DFT results

Hf6CN5 (C2/m), (100) surface, 20.3 Å film | DFT (r2SCAN) (remark: doubtful: it includes the strain energy of another functional's geometry) | surface energy: 1.5 J/m²
(100)-oriented Au2Pd5V surface (I4/mmm), d_slab = 9.8 Å | DFT (PBEsol) | surface energy: 1.8 J/m²
NbCuTe2 (P21/m), (001) surface, 13.8 Å film | DFT (r2SCAN) | surface energy: 0.5 J/m²
(11-20)-oriented barium zirconium oxide surface (R-3c), d_slab = 5.9 Å | DFT (r2SCAN) | surface energy: 1.1 J/m²